DFT results

Crystal  Symmetry  Case  Functional  Remark  Result
Ba2CaWO6  I4/m, #87  T = 300 K  r2SCAN meta-GGA  -  grain-interior phonon thermal conductivity parallel to a at 100 nm grain size 1.4 W/m·K; single-grain lattice thermal conductivity κ_l (b axis, 100 nm grain) 1.4 W/m·K; intragrain lattice thermal conductivity along c for a grain size of 100 nm 1.4 W/m·K
Cs(O2)4  C2/m, #12  -  r2SCAN meta-GGA  may be too low, without LO-TO splitting  highest lattice vibrational frequency 1514 cm-1